{"compound": "In3BP4", "space_group": "Pmm2", "method": "r2SCAN meta-GGA", "Debye temperature derived from elastic moduli [K]": 349.9}
{"compound": "Mg5PdIn", "space_group": "P4/mmm", "system": "Cd substituting for In, 1 in 4", "method": "r2SCAN meta-GGA", "energy of substitution [eV]": 0.34}
{"compound": "B2 DyCd", "system": "(110) surface plane, t_film = 5.3 Å", "method": "DFT (PBEsol)", "net spin moment [Bohr magnetons per atom]": 2.36}
{"compound": "Ru4NiAl2Ge3", "space_group": "Cm", "method": "HSE06 hybrid DFT", "E_f [eV per atom]": -0.57}
{"compound": "Fe7Co2", "space_group": "P-3m1", "system": "(0001) surface, 21.8 Å film", "method": "PET-OMat-S (machine-learned potential)", "E_surf [J/m²]": 2.84}
{"compound": "NbNi2Te2Se", "space_group": "P2_1/m", "system": "two-dimensional structure, 1L nanosheet", "method": "DFT-LDA", "electron work function [eV]": 4.92}
{"compound": "ordered Ga0.5Al0.5N", "space_group": "Cm", "system": "(010) surface plane, t_film = 7.9 Å", "method": "rev-vdW-DF2", "ionisation energy [eV]": 5.86}
{"compound": "Cd3SSe2", "space_group": "Cc", "system": "(010) surface, 19.1 Å film", "method": "OFR2", "ionisation energy [eV]": 5.69}
{"compound": "LaGeI", "space_group": "P-3m1", "system": "two-dimensional structure, 2-layer-thick film", "method": "r2SCAN+D3(BJ)", "mean nearest-neighbour (NN) spacing [Å]": 3.007, "thickness d from the bottommost to the topmost atom [Å]": 20.02, "average interlayer distance d [Å]": 11.70}
{"compound": "intermetallic TiCr2", "system": "slab cut parallel to the (10-10) plane, ~8 Å thick, outermost Cr replaced by Fe", "method": "r2SCAN meta-GGA", "remark": "doubtful", "net spin moment [Bohr magnetons per atom]": 0.22}
{"compound": "La2Pd4Zn3In", "space_group": "P-4m2", "method": "r2SCAN meta-GGA", "density of states N(E) averaged over approximately E_F ± 0.4 eV [states/eV per atom]": 0.580}
{"compound": "nickel cobalt telluride NiCo2Te4", "space_group": "I4_1/amd", "method": "HSE06 hybrid DFT", "density of states N(E) averaged over approximately E_F ± 0.4 eV [states/eV per atom]": 0.314}